Computed values

We ran DFT (r2SCAN) on SmPt3B [P4mm] and found that its unscreened intraband plasma energy is 3.93 eV, its lowest unscreened intraband plasma energy over electric-field directions is 3.82 eV, its lowest bulk plasmon energy is 14.85 eV, its opaque-surface solar absorptance α_sol is 41 %, its daylight transmittance of a 10 nm film is 15 % and its width of the hyperbolic frequency range is 0.00 eV.
We ran DFT (r2SCAN) on YPd2In2 [P21/m] and found that its unscreened intraband plasma energy is 3.56 eV, its lowest unscreened intraband plasma energy over electric-field directions is 2.41 eV, its lowest bulk plasmon energy is 11.44 eV, its −Re(ε)/Im(ε) at a wavelength of 633 nm is 0.06, its opaque-surface solar absorptance α_sol is 45 % and its daylight transmittance of a 10 nm film is 29 %.
We ran DFT (r2SCAN) on Y2Rh2Pd [P4/mbm] and found that its unscreened intraband plasma energy is 2.96 eV, its lowest unscreened intraband plasma energy over electric-field directions is 2.64 eV, its lowest bulk plasmon energy is 10.98 eV, its opaque-surface solar absorptance α_sol is 42 %, its daylight transmittance of a 10 nm film is 17 % and its width of the hyperbolic frequency range is 0.00 eV.
We ran DFT (r2SCAN) on Zr3Pd4P3 [Pnma] and found that its unscreened intraband plasma energy is 1.74 eV, its lowest unscreened intraband plasma energy over electric-field directions is 1.54 eV, its lowest bulk plasmon energy is 18.99 eV, its opaque-surface solar absorptance α_sol is 48 %, its daylight transmittance of a 10 nm film is 20 % and its width of the hyperbolic frequency range is 0.00 eV.